Simulation summary

Calculations on Nb2Pt (I4/mcm) with WC yield a density of states within about 0.2 eV of the Fermi level of 0.964 states/eV per atom. With GGA-PBEsol, we obtain for In5Ga2P3As4 (R3m) a shear modulus (Hill average) of 30.87 GPa, a Young's modulus (Hill average) of 79.48 GPa, an elastic constant C11 of 106.3 GPa, an elastic constant C12 of 41.06 GPa, an elastic constant C13 of 35.64 GPa and an elastic constant C33 of 123.2 GPa.